DFT results

We ran r²SCAN+rVV10 on Mg2SeS [P4/mmm] and found that its shear elastic modulus is 53 GPa and its elastic modulus (E) is 128 GPa.
We ran r²SCAN+rVV10 on K3TeSe2Cl [Amm2] and found that its shear elastic modulus is 8 GPa and its elastic modulus (E) is 21 GPa.
We ran r2SCAN on TiTa5W5B2 [Amm2] and found that its shear elastic modulus is 102 GPa and its elastic modulus (E) is 270 GPa.
When TaO(AsO4) [Cmc2_1] is calculated with r2SCAN, the shear elastic modulus is 45 GPa and the elastic modulus (E) is 109 GPa.